DFT results

## Cu₈P (I4/mmm, No. 139), (1 0 0) facet, slab thickness = 7.6 Å
r²SCAN results
average DOS within approximately ±0.2 eV of the Fermi level: 0.232 states/eV per atom

## Ca₂Mg₂Cu, slab model of the (11-20) surface, ≈8-Å-thick layer with the outermost Ca substituted by Sr, indices in the ordered crystal's lattice basis
HSE06 results
work function: 3.07 eV